ordered Hf0.5Zr0.5Al3 [Cmcm, orthorhombic] was studied in AM05, where its formation energy equals -0.46 eV atom⁻¹.
rock-salt CaO [Fm-3m] was studied in PBE+D3(BJ), where its formation energy equals -3.25 eV atom⁻¹. When it is measured, the formation enthalpy is -635.5 kJ/mol, or -3.293 eV/atom (cubic, 293 K).
Within LDA, Pd4Se3O [I-42m, tetragonal] is found to have a formation energy of -0.24 eV atom⁻¹.
AgFeAs [P4/nmm] was studied in SevenNet-l3i5 (machine-learned potential) (remark: doubtful: it relaxed to a cell whose proportions differ from the given one's by over 8%), where its formation energy equals -0.01 eV atom⁻¹.
Within PBE, LaNiZn [P-62m, hexagonal] is found to have a formation energy of -0.39 eV atom⁻¹.
Within SCAN, niobium monocarbide [F-43m, cubic] (remark: doubtful: it includes the strain energy of another functional's geometry) is found to have a formation energy of -0.13 eV atom⁻¹. Measurements on NbC (Fm-3m) find a formation enthalpy of -140.4 kJ/mol (298 K).
B20 NiSi [P213] was studied in PBE (remark: doubtful: it includes the strain energy of another functional's geometry), where its formation energy equals -0.38 eV atom⁻¹. Measurements on NiSi (Pnma) find a formation enthalpy of -85.772 kJ/mol.
Within PBEsol, Li2GeTeO6 [R3] is found to have a formation energy of -1.72 eV atom⁻¹.